Calculated properties

Crystal	Symmetry	System	Functional	Calculated band gap [eV]	measured
KNa2YBr3Cl3	P1	-	DFT-HSE06	6.0	-
Pt8Sn intermetallic	I4/mmm	(001) slab, 7.9 Å thick film	DFT-HSE06	0.0	-
RbInSeS	P2/m	-	AK13	2.6	-
AgCuTeO	P4/nmm	(100) slab, 5.6 Å thick film	SG4	0.0	-
Ti3CuGa3 intermetallic	C2/m	(100) slab, 9.8 Å thick film	DFT (LDA)	0.0	-
TaRu3Si2	P4/mmm	(110) surface, 8.2 Å film	DFT-PBEsol	0.0	-
CdZn2SSe2	I-4m2	(100) slab, 8.0 Å thick film	HISS	3.0	-
AuInBi	P63mc	(11-20) surface, 4.5 Å film	rev-vdW-DF2	0.0	-
Ti2Nb intermetallic	I4/mmm	-	HISS	0.0	Ti2Nb (phase not stated): band gap = 0 eV (a metal, no gap)
ordered SrCuSi0.5Ge1.5	Pm	-	DFT-HSE06	0.0	-
NbV4Mn5	P4/mmm	(101) surface, 8.5 Å film	HSEsol	0.0	-
Nb8Ge	Fmmm	(100) surface, 9.2 Å film	DFT-r2SCAN	0.0	-